r²SCAN+D4 run on InSbSe₃ in Cmc2₁, uniaxial strain ε = +3% along [100] finished: energy relative to the unstrained cell = 5.012 meV/atom, uniaxial stress, positive in tension = 1.935 GPa
DFT-r2SCAN run on WPt in Pmma, same cell size and shape as TaPt finished: electron-phonon coupling constant λ = 0.435, electrons' mean free path at 300 K = 5.282 nm